Task: estimate the r2SCAN on r2SCAN+rVV10 geometries result for a surface Ti atom (bonded to 5 N, and to F of the adsorbate; 0.1 Å above the adsorbate-free surface's top heavy atom) beside reacted CF (split into C (on N and Ti) and F (on Ti)) on clean TiN(100) surface (θ = 0.86 nm⁻²) (remark: other products may be lower).
Answer: Bader charge of Ti (ground state) 2.04 e and Bader charge of Ti (with the core hole, counting its charge) 1.68 e

Q: What does r2SCAN on r2SCAN+rVV10 geometries give for a surface Ti atom (bonded to 5 O, and to N of the adsorbate; 0.7 Å below the adsorbate-free surface's top heavy atom) beside the adsorbed product of the step SiH3(NiPr2) → SiH3* + NiPr2* on clean rutile TiO$_2$(110) surface (θ = 0.87 nm⁻²) (remark: the product may have lower forms)?
A: The Bader charge of Ti (ground state) is 2.22 e and the Bader charge of Ti (with the core hole, counting its charge) is 2.00 e.